Relaxed structures from a DFT study of SiHCl2 adsorbed on Si-terminated NbSi2(10-12) precovered with 7.8 CH3O per nm²

They can include metastable forms and reference structures, such as a clean host or a free molecule. Learned potentials proposed many of the starting structures, and made any amorphous part.

A slab (C12Cl2H37Nb27O12Si61), relaxed in rev-vdW-DF2 with the first 45 atoms held:
151
Lattice="14.3393 0 0 -4.658 10.7008 0 0 0 25" pbc="T T F"
Si 10.837 1.617 6
Si 6.56 2.243 6.037
Si -0.275 5.184 6
Si 9.787 5.81 6.037
Si 2.952 8.751 6
Si -1.325 9.377 6.037
Si 13.782 0.504 6.487
Si 2.67 4.071 6.487
Si 5.897 7.638 6.487
Nb 8.364 0.541 6.881
Si 4.105 1.081 6.863
Nb 11.592 4.108 6.881
Si 7.332 4.648 6.863
Nb 0.479 7.674 6.881
Si 10.559 8.215 6.863
Nb 0.284 2.986 7.313
Nb 3.511 6.553 7.313
Nb 6.738 10.12 7.313
Nb 1.702 0.082 7.744
Nb 4.929 3.648 7.744
Nb 8.156 7.215 7.744
Si 9.119 3.031 7.763
Si -1.993 6.598 7.763
Si 1.234 10.165 7.763
Si 12.238 1.901 8.138
Si 1.126 5.468 8.138
Si 4.353 9.035 8.138
Si 6.803 2.023 8.588
Si 2.526 2.649 8.626
Si 10.03 5.59 8.588
Si 5.753 6.216 8.626
Si -1.082 9.157 8.588
Si 8.981 9.783 8.626
Si 9.748 0.911 9.076
Si -1.364 4.478 9.076
Si 1.863 8.045 9.076
Nb 4.331 0.947 9.47
Si 0.071 1.487 9.451
Nb 7.558 4.514 9.47
Si 3.298 5.054 9.451
Nb 10.785 8.081 9.47
Si 6.525 8.621 9.451
Nb 10.589 3.393 9.901
Nb -0.523 6.96 9.901
Nb 2.704 10.526 9.901
Nb 12.01 0.489 10.287
Si 5.096 3.419 10.306
Nb 0.902 4.062 10.297
Si 8.311 7.015 10.328
Nb 4.133 7.642 10.317
Si -2.783 10.566 10.332
Si 8.22 2.276 10.705
Si 11.454 5.862 10.691
Si 0.339 9.424 10.723
Si 2.668 2.404 11.23
Si 12.825 3.042 11.238
Si 1.711 6.615 11.241
Si 9.191 9.571 11.237
Si 5.941 6.024 11.301
Si 4.915 10.193 11.256
Si 5.724 1.299 11.689
Si 8.955 4.948 11.714
Si -2.202 8.501 11.759
Nb 0.279 1.344 11.985
Nb 3.544 4.955 11.963
Nb 6.746 8.551 11.978
Si 10.442 1.891 12.108
Si -0.689 5.426 12.082
Si 2.491 9.042 12.174
Nb 3.401 0.182 12.426
Nb 6.605 3.738 12.373
Nb 9.788 7.36 12.432
Nb 11.213 4.402 12.849
Si 12.075 0.336 12.912
Nb 7.936 0.917 12.938
Si 0.959 3.834 12.922
Si 4.177 7.478 12.947
Nb 0.09 7.952 12.86
Si 4.218 2.764 13.086
Si 7.387 6.384 13.27
Si -2.229 6.712 13.438
Si -3.615 10.014 13.365
Si 8.938 3.222 13.463
Si 0.996 10.327 13.759
Si 13.449 1.925 14.124
Si 2.318 5.391 14.102
Si 5.483 9.158 14.116
H 6.488 3.897 14.275
O 9.938 8.73 14.259
O 12.544 3.364 14.516
O 1.357 6.776 14.517
O -2.293 10.339 14.454
O 4.583 10.599 14.541
O 9.879 4.052 14.646
Si 6.732 2.345 14.677
O -1.34 7.529 14.653
O 7.192 6.169 14.922
H 10.374 1.587 15.045
H -0.637 5 15.113
H 8.28 9.57 15.214
H 5.157 6.433 15.313
Cl 4.547 2.41 15.449
H 2.479 8.286 15.407
C 9.072 8.834 15.406
O 0.714 10.122 15.424
C 9.849 0.759 15.543
H 1.978 1.327 15.62
C -1.292 4.234 15.556
O 2.838 4.878 15.599
H 8.604 7.857 15.576
C 2.282 0.277 15.733
O -0.501 1.38 15.658
H 5.778 4.812 15.657
C 6.029 5.879 15.685
C 1.766 7.5 15.696
O 5.913 8.7 15.669
H 10.353 5.694 15.786
C 9.729 4.792 15.872
H 8.689 5.09 16.015
C -1.629 7.764 16.031
H 10.574 0.191 16.133
H 12.195 4.705 16.056
H 0.877 7.951 16.137
H 3.271 0.22 16.2
H 9.059 1.155 16.19
H -2.717 7.84 16.179
H 7.165 0.043 16.299
H 1.54 3.386 16.265
H -0.713 3.661 16.291
H -1.151 8.705 16.328
H 9.662 9.142 16.284
H 2.253 6.826 16.41
H -3.121 10.464 16.356
C 2.071 4.282 16.631
H -1.234 6.935 16.643
C 1.481 10.445 16.566
Cl 7.361 2.885 16.693
H 10.068 4.165 16.711
H 6.234 6.16 16.73
C 13.034 1.324 16.827
H 12.145 1.973 16.761
C 5.077 8.687 16.82
H 4.29 9.456 16.781
H 4.59 7.706 16.931
H 12.696 0.288 16.999
H 1.324 4.985 17.047
H 5.669 0.572 17.119
H 1.535 9.569 17.236
H 2.76 3.981 17.435
H -0.699 1.641 17.692
H 5.705 8.869 17.707

A slab (C12Cl2H37Nb27O12Si61), relaxed in rev-vdW-DF2 with the first 45 atoms held:
151
Lattice="14.3393 0 0 -4.658 10.7008 0 0 0 25" pbc="T T F"
Si 10.837 1.617 6
Si 6.56 2.243 6.037
Si -0.275 5.184 6
Si 9.787 5.81 6.037
Si 2.952 8.751 6
Si -1.325 9.377 6.037
Si 13.782 0.504 6.487
Si 2.67 4.071 6.487
Si 5.897 7.638 6.487
Nb 8.364 0.541 6.881
Si 4.105 1.081 6.863
Nb 11.592 4.108 6.881
Si 7.332 4.648 6.863
Nb 0.479 7.674 6.881
Si 10.559 8.215 6.863
Nb 0.284 2.986 7.313
Nb 3.511 6.553 7.313
Nb 6.738 10.12 7.313
Nb 1.702 0.082 7.744
Nb 4.929 3.648 7.744
Nb 8.156 7.215 7.744
Si 9.119 3.031 7.763
Si -1.993 6.598 7.763
Si 1.234 10.165 7.763
Si 12.238 1.901 8.138
Si 1.126 5.468 8.138
Si 4.353 9.035 8.138
Si 6.803 2.023 8.588
Si 2.526 2.649 8.626
Si 10.03 5.59 8.588
Si 5.753 6.216 8.626
Si -1.082 9.157 8.588
Si 8.981 9.783 8.626
Si 9.748 0.911 9.076
Si -1.364 4.478 9.076
Si 1.863 8.045 9.076
Nb 4.331 0.947 9.47
Si 0.071 1.487 9.451
Nb 7.558 4.514 9.47
Si 3.298 5.054 9.451
Nb 10.785 8.081 9.47
Si 6.525 8.621 9.451
Nb 10.589 3.393 9.901
Nb -0.523 6.96 9.901
Nb 2.704 10.526 9.901
Nb 12.019 0.492 10.331
Si 5.1 3.443 10.335
Nb 0.903 4.06 10.281
Nb 4.122 7.636 10.298
Si -2.796 10.558 10.313
Si 8.316 6.989 10.354
Si 8.217 2.284 10.721
Si 11.44 5.861 10.715
Si 0.342 9.416 10.692
Si 2.729 2.439 11.219
Si 12.81 3.05 11.24
Si 5.922 5.99 11.177
Si 1.716 6.624 11.246
Si 9.177 9.544 11.26
Si 4.925 10.183 11.251
Si 5.734 1.345 11.74
Si 8.956 4.904 11.713
Si -2.189 8.45 11.725
Nb 0.294 1.394 11.973
Nb 3.525 4.957 11.993
Nb 6.742 8.503 11.973
Si 10.406 1.888 12.103
Si -0.701 5.44 12.082
Si 2.553 8.976 12.107
Nb 3.374 0.205 12.374
Nb 6.583 3.802 12.512
Nb 9.77 7.342 12.583
Nb 7.981 0.824 12.88
Si 0.974 3.898 12.874
Nb 11.216 4.373 12.873
Nb 0.075 7.949 12.861
Si 12.065 0.363 12.985
Si 4.251 7.473 12.966
Si -3.596 9.993 13.114
Si 4.214 2.784 13.157
Si 7.349 6.301 13.238
Si 0.993 10.26 13.431
Si 8.849 3.156 13.511
Si -2.232 6.693 13.477
Si 13.454 1.998 14.11
Si 2.298 5.489 14.119
Si 5.648 9.184 14.137
O 3.611 1.573 14.252
O 10.256 8.884 14.328
O 8.584 6.618 14.425
O 12.583 3.471 14.485
O 1.425 6.936 14.53
O 4.486 10.446 14.485
O 9.849 3.931 14.691
O -1.273 7.481 14.679
O 6.313 0.305 14.803
Si 5.886 4.003 15.043
H 1.819 2.253 15.091
H -0.399 4.95 15.057
H 2.499 8.623 15.125
C 2.721 1.698 15.374
H 8.533 9.305 15.432
C -1.215 4.354 15.492
H 4.625 3.398 15.569
O 2.583 4.836 15.618
C 1.986 7.763 15.577
O 6.341 8.958 15.633
C 9.623 9.26 15.564
H 2.436 0.68 15.679
O -0.431 1.575 15.676
C 9 0.267 15.821
H 8.371 1.162 15.777
H 10.862 2.464 15.772
H -2.013 5.028 15.825
Cl 5.499 5.961 15.846
C 8.809 6.258 15.788
C 10.216 3.33 15.945
C -1.636 8.014 15.946
H -1.844 9.092 15.864
H -4.326 10.237 15.868
H 8.365 5.286 16.017
H 9.896 6.217 15.96
C 5.684 0.29 16.093
H 0.153 10.319 16.073
H 9.984 0.526 16.229
H 3.236 2.214 16.197
H 2.716 7.193 16.17
H 1.171 8.109 16.227
H -0.83 3.775 16.341
H -2.533 7.502 16.328
H 9.872 8.51 16.324
H 12.213 0.584 16.392
H 5.365 1.3 16.369
H 8.35 7.018 16.436
H 9.31 3.039 16.483
H 10.752 4.078 16.543
H 3.854 10.224 16.467
C 13.029 1.24 16.741
H -0.809 7.85 16.654
Cl 7 3.283 16.81
C 1.895 4.872 16.849
H 1.048 5.58 16.845
H 1.743 10.629 16.847
C 5.973 8.738 16.985
H 1.505 3.866 17.081
H 4.932 8.393 17.089
H 12.591 2.139 17.209
H 6.626 7.961 17.407
H 13.607 0.704 17.511
H 2.601 5.167 17.645
H 6.101 9.665 17.57

A slab (C12Cl2H37Nb27O12Si61), relaxed in rev-vdW-DF2 with the first 45 atoms held:
151
Lattice="14.3393 0 0 -4.658 10.7008 0 0 0 25" pbc="T T F"
Si 10.837 1.617 6
Si 6.56 2.243 6.037
Si -0.275 5.184 6
Si 9.787 5.81 6.037
Si 2.952 8.751 6
Si -1.325 9.377 6.037
Si 13.782 0.504 6.487
Si 2.67 4.071 6.487
Si 5.897 7.638 6.487
Nb 8.364 0.541 6.881
Si 4.105 1.081 6.863
Nb 11.592 4.108 6.881
Si 7.332 4.648 6.863
Nb 0.479 7.674 6.881
Si 10.559 8.215 6.863
Nb 0.284 2.986 7.313
Nb 3.511 6.553 7.313
Nb 6.738 10.12 7.313
Nb 1.702 0.082 7.744
Nb 4.929 3.648 7.744
Nb 8.156 7.215 7.744
Si 9.119 3.031 7.763
Si -1.993 6.598 7.763
Si 1.234 10.165 7.763
Si 12.238 1.901 8.138
Si 1.126 5.468 8.138
Si 4.353 9.035 8.138
Si 6.803 2.023 8.588
Si 2.526 2.649 8.626
Si 10.03 5.59 8.588
Si 5.753 6.216 8.626
Si -1.082 9.157 8.588
Si 8.981 9.783 8.626
Si 9.748 0.911 9.076
Si -1.364 4.478 9.076
Si 1.863 8.045 9.076
Nb 4.331 0.947 9.47
Si 0.071 1.487 9.451
Nb 7.558 4.514 9.47
Si 3.298 5.054 9.451
Nb 10.785 8.081 9.47
Si 6.525 8.621 9.451
Nb 10.589 3.393 9.901
Nb -0.523 6.96 9.901
Nb 2.704 10.526 9.901
Nb 12.008 0.487 10.289
Si 5.087 3.403 10.306
Nb 0.901 4.059 10.295
Si 8.311 7.019 10.327
Nb 4.134 7.643 10.317
Si -2.783 10.57 10.334
Si 8.221 2.277 10.712
Si 11.451 5.862 10.689
Si 0.335 9.423 10.724
Si 2.681 2.413 11.235
Si 12.822 3.039 11.239
Si 1.717 6.608 11.234
Si 9.193 9.57 11.233
Si 5.941 6.032 11.302
Si 4.911 10.203 11.265
Si 5.733 1.292 11.698
Si 8.955 4.942 11.7
Si -2.205 8.504 11.756
Nb 0.279 1.345 11.985
Nb 3.553 4.95 11.969
Nb 6.745 8.557 11.972
Si 10.426 1.907 12.12
Si -0.695 5.415 12.077
Si 2.499 9.029 12.168
Nb 3.399 0.193 12.436
Nb 6.595 3.749 12.378
Nb 9.783 7.359 12.432
Nb 11.209 4.397 12.845
Nb 0.084 7.931 12.848
Si 12.064 0.348 12.913
Nb 7.949 0.909 12.932
Si 0.96 3.829 12.919
Si 4.192 7.487 12.951
Si 4.237 2.758 13.118
Si 7.38 6.381 13.272
Si -2.236 6.71 13.431
Si -3.621 10.007 13.357
Si 8.897 3.261 13.486
Si 0.975 10.251 13.718
Si 13.451 1.923 14.124
Si 2.306 5.39 14.099
Si 5.517 9.184 14.118
O 9.934 8.728 14.256
O -2.292 10.322 14.442
O 12.553 3.366 14.509
O 1.349 6.778 14.511
O 4.575 10.6 14.546
H 7.042 1.235 14.644
O -1.337 7.523 14.643
Si 6.614 2.784 14.709
O 9.903 4.056 14.653
O 7.098 6.208 14.922
H 10.341 1.604 15.052
H -0.685 5.032 15.126
H 5.509 4.875 15.173
H 8.309 9.6 15.238
H 5.102 6.574 15.387
H 2.508 8.277 15.372
C 9.082 8.84 15.413
O 0.771 10.19 15.399
C 9.805 0.785 15.549
H 2.004 1.357 15.542
Cl 4.597 2.44 15.646
C -1.294 4.225 15.563
O 2.828 4.89 15.599
C 5.892 5.831 15.562
H 8.589 7.875 15.577
C 2.293 0.307 15.696
O -0.504 1.379 15.661
H 10.439 5.757 15.677
C 1.771 7.517 15.676
O 5.981 8.742 15.662
C 9.745 4.914 15.805
H 8.723 5.295 15.866
C -1.615 7.784 16.018
H 12.188 4.641 16.103
H 0.892 8.002 16.099
H 10.511 0.234 16.176
H 3.283 0.255 16.162
H 8.991 1.189 16.162
H -2.7 7.869 16.174
H 2.642 10.587 16.248
H 1.564 3.386 16.3
H -0.67 3.657 16.262
H -1.132 8.729 16.296
H 9.688 9.121 16.289
H -3.117 10.53 16.34
H 2.237 6.848 16.409
C 1.585 10.458 16.524
C 2.063 4.309 16.641
H 6.086 5.728 16.641
H -1.218 6.964 16.642
H 12.135 1.982 16.748
Cl 7.442 3.071 16.685
H 9.995 4.34 16.709
C 13.019 1.327 16.822
H 4.267 9.279 16.764
C 5.223 8.741 16.865
H 12.674 0.293 16.99
H 5.898 0.669 17.034
H 1.291 5.004 17.022
H 5.008 7.706 17.171
H 1.512 9.616 17.236
H 2.749 4.055 17.464
H 13.62 1.64 17.692
H 5.813 9.222 17.663

A slab (C12Cl2H37Nb27O12Si61), relaxed in rev-vdW-DF2 with the first 45 atoms held:
151
Lattice="14.3393 0 0 -4.658 10.7008 0 0 0 25" pbc="T T F"
Si 10.837 1.617 6
Si 6.56 2.243 6.037
Si -0.275 5.184 6
Si 9.787 5.81 6.037
Si 2.952 8.751 6
Si -1.325 9.377 6.037
Si 13.782 0.504 6.487
Si 2.67 4.071 6.487
Si 5.897 7.638 6.487
Nb 8.364 0.541 6.881
Si 4.105 1.081 6.863
Nb 11.592 4.108 6.881
Si 7.332 4.648 6.863
Nb 0.479 7.674 6.881
Si 10.559 8.215 6.863
Nb 0.284 2.986 7.313
Nb 3.511 6.553 7.313
Nb 6.738 10.12 7.313
Nb 1.702 0.082 7.744
Nb 4.929 3.648 7.744
Nb 8.156 7.215 7.744
Si 9.119 3.031 7.763
Si -1.993 6.598 7.763
Si 1.234 10.165 7.763
Si 12.238 1.901 8.138
Si 1.126 5.468 8.138
Si 4.353 9.035 8.138
Si 6.803 2.023 8.588
Si 2.526 2.649 8.626
Si 10.03 5.59 8.588
Si 5.753 6.216 8.626
Si -1.082 9.157 8.588
Si 8.981 9.783 8.626
Si 9.748 0.911 9.076
Si -1.364 4.478 9.076
Si 1.863 8.045 9.076
Nb 4.331 0.947 9.47
Si 0.071 1.487 9.451
Nb 7.558 4.514 9.47
Si 3.298 5.054 9.451
Nb 10.785 8.081 9.47
Si 6.525 8.621 9.451
Nb 10.589 3.393 9.901
Nb -0.523 6.96 9.901
Nb 2.704 10.526 9.901
Nb 12.019 0.492 10.33
Si 5.1 3.443 10.335
Nb 0.903 4.06 10.281
Nb 4.122 7.636 10.297
Si -2.796 10.558 10.313
Si 8.316 6.989 10.354
Si 8.217 2.283 10.72
Si 11.44 5.861 10.714
Si 0.342 9.416 10.692
Si 2.729 2.439 11.219
Si 12.81 3.05 11.24
Si 5.922 5.991 11.178
Si 1.716 6.625 11.246
Si 9.177 9.544 11.26
Si 4.926 10.184 11.25
Si 5.734 1.345 11.74
Si 8.956 4.904 11.713
Si -2.188 8.45 11.725
Nb 0.294 1.394 11.973
Nb 3.525 4.957 11.993
Nb 6.742 8.503 11.973
Si 10.406 1.888 12.102
Si -0.702 5.44 12.082
Si 2.554 8.976 12.108
Nb 3.375 0.205 12.374
Nb 6.583 3.802 12.511
Nb 9.77 7.342 12.583
Nb 7.981 0.824 12.88
Si 0.975 3.899 12.876
Nb 11.216 4.372 12.872
Nb 0.076 7.949 12.861
Si 12.067 0.365 12.984
Si 4.252 7.475 12.965
Si -3.595 9.993 13.113
Si 4.215 2.784 13.157
Si 7.35 6.301 13.239
Si 0.993 10.26 13.431
Si 8.849 3.155 13.509
Si -2.231 6.694 13.476
Si 13.456 2.001 14.111
Si 2.299 5.49 14.12
Si 5.652 9.188 14.138
O 3.612 1.575 14.253
O 10.258 8.885 14.328
O 8.587 6.617 14.425
O 12.583 3.473 14.485
O 1.424 6.936 14.53
O 4.489 10.448 14.487
O 9.849 3.929 14.691
O -1.273 7.481 14.679
O 6.313 0.305 14.802
Si 5.888 4.005 15.043
H 1.821 2.258 15.091
H -0.4 4.951 15.062
H 2.508 8.618 15.122
C 2.723 1.702 15.375
H 8.534 9.302 15.432
C -1.22 4.357 15.493
H 4.627 3.402 15.57
O 2.589 4.843 15.62
C 1.983 7.766 15.576
O 6.345 8.961 15.633
C 9.624 9.262 15.563
H 2.437 0.685 15.681
O -0.429 1.58 15.677
C 8.993 0.258 15.826
H 8.365 1.152 15.785
H 10.852 2.441 15.753
H -2.019 5.034 15.82
Cl 5.505 5.965 15.843
C 8.816 6.257 15.788
C 10.218 3.314 15.937
C -1.634 8.011 15.948
H -1.841 9.09 15.868
H -4.329 10.242 15.864
H 8.371 5.287 16.019
H 9.904 6.214 15.956
C 5.683 0.294 16.091
H 0.148 10.33 16.07
H 9.975 0.513 16.242
H 3.238 2.219 16.197
H 2.703 7.194 16.179
H 1.166 8.123 16.215
H -0.841 3.779 16.345
H -2.532 7.499 16.329
H 9.877 8.517 16.327
H 12.216 0.583 16.389
H 5.37 1.307 16.366
H 8.362 7.019 16.437
H 9.312 3.029 16.478
H 10.766 4.051 16.538
H 3.845 10.208 16.462
C 13.03 1.242 16.74
H -0.807 7.845 16.655
Cl 7.004 3.287 16.81
C 1.891 4.869 16.847
H 1.049 5.583 16.844
H 1.738 10.63 16.846
C 5.983 8.737 16.986
H 1.491 3.863 17.065
H 4.943 8.39 17.093
H 12.588 2.138 17.209
H 6.639 7.961 17.404
H 13.608 0.705 17.51
H 6.112 9.663 17.572
H 2.593 5.15 17.65
